Ca1 Pt1 Sb1 in Pnma, no. 62 by r²SCAN+rVV10 → ΔE_f -1.08 eV atom⁻¹
GaAlSb2 in P-4m2 by r²SCAN+rVV10 → net magnetization 0.00 μB per atom
NbGe2 in P6222, (11-20) surface by r²SCAN → γ_surf 1.62 J/m2
BaMgFe4O7 in Cc by r²SCAN+U → net magnetization 0.00 μB per atom
YCo2Ga3 in P6/mmm by r²SCAN → modulus of elasticity in shear 65 GPa, tensile modulus 166 GPa
Al1 Ge1 Mo1 in P3212, no. 153 by the RPA on a reaction (on r²SCAN's orbitals, with some energies from r²SCAN) (remark: with the correction of another form of a product) → energy released on reaction with solid S (RPA) 1.87 eV per S atom
Ra2Cu2O5 in Pna21 by r²SCAN+U+rVV10 → computed band gap 1.32 eV
Ga1 Zr2 in I4/mcm, no. 140, (103) surface plane by r²SCAN → γ_surf 1.97 J/m2
Ba3 O6 Sc2 in I4/mmm, no. 139 by r²SCAN → cell volume per atom 16.8 Å^3/atom
CsNaPbO3 in C2/c by HSE06 → computed E_g (direct) 2.49 eV, computed SOC-corrected band gap 2.46 eV
orthorhombic Sr2Si by HSE06 → computed band gap 0.82 eV
Sc3Al in P63/mmc by r²SCAN → modulus of elasticity in shear 45 GPa, tensile modulus 111 GPa